When one Ar atom in La2Si2O7 with an amorphous structure (at one cell's bottleneck, in a ring of 3 La, 2 Si and 5 O atoms, centred 1.73 Å from the nearest atom of the undisturbed glass, closest contact Ar to La 2.68 Å) is calculated with r²SCAN+rVV10 (remark: a learned potential made the glass; bonds of the glass change; one of the path's saddles is unconfirmed, so the barrier may be too low), the length of the hop over the barrier is 2.2 Å, the largest net move of an atom of the glass in the hop over the barrier is 1.1 Å, the barrier of that single hop from its shallower side (at coarser settings) is 0.35 eV and the barrier of that single hop from its deeper side (at coarser settings) is 0.36 eV. We ran PBEsol ΔSCF on r²SCAN+rVV10 geometries on an N atom (bonded to 2 C and Si, and to Si of the surface) of intact adsorbed SiMe3(NMe2) on p(2×2) asymmetric-dimer phase of clean Si0.5Ge0.5(100) (θ = 0.82 nm⁻²) (remark: its lab check passed, but had no case like this; one random arrangement of the alloy) and found that its core-level N 1s binding energy (from the vacuum level of the adsorbate-free surface, calibrated to one measured line) is 405.31 eV.